When CdTa2C in R-3m, no. 166 is calculated with r2SCAN meta-GGA, the ΔHf is -0.44 eV per atom.
We ran r2SCAN meta-GGA on Co20Ta3B6 in Fm-3m, no. 225 and found that its ΔHf is -0.23 eV per atom.
We ran r2SCAN meta-GGA on SrAg3Ru4O12 in C2/m and found that its ΔHf is -1.15 eV per atom.
We ran r²SCAN+rVV10 on CsScPt3 in P-3m1 and found that its ΔHf is -0.68 eV per atom.
When BaZn3Ga2 in Cmcm is calculated with DFT-LDA, the ΔHf is -0.27 eV per atom.
We ran HSE06 hybrid DFT on InScAuAgO4 in P21/m, no. 11 and found that its ΔHf is -1.71 eV per atom.
When Mg2Zr3Zn2 in I4/mmm is calculated with r2SCAN meta-GGA, the ΔHf is -0.16 eV per atom.
When Au3Y3Li2 in P63/mcm, no. 193 is calculated with r2SCAN meta-GGA, the ΔHf is -0.69 eV per atom.
When Ga2Sc2ZnO7 in P-6m2, no. 187 is calculated with r2SCAN meta-GGA, the ΔHf is -2.74 eV per atom.
We ran r2SCAN meta-GGA on TaNb2AuC2S in R3m and found that its ΔHf is -0.69 eV per atom.
We ran r²SCAN+U on LiFeTiO4 in Pnma and found that its ΔHf is -2.44 eV per atom.
When Pd2Ag2O7 in Fd-3m, no. 227 is calculated with r2SCAN meta-GGA, the ΔHf is -0.25 eV per atom.
We ran r2SCAN meta-GGA on Ta3SiC2 in P63/mmc, no. 194 and found that its ΔHf is -0.58 eV per atom.
When normal spinel SnMg2O4 is calculated with r2SCAN meta-GGA, the ΔHf is -2.47 eV per atom.
When Zr12CaC8O8 in R-3m, no. 166 is calculated with r2SCAN meta-GGA, the ΔHf is -2.08 eV per atom.
We ran r2SCAN meta-GGA on LiRuO3 in C2/m and found that its ΔHf is -1.46 eV per atom.